Crystal	Symmetry	System	Method	Work function [eV]	experimental value
CsCl-type CoSi	Pm-3m	(110) surface, 9.7 Å film	vdW-DF	4.74	CoSi (P213): work function = 4.87 eV (polycrystal)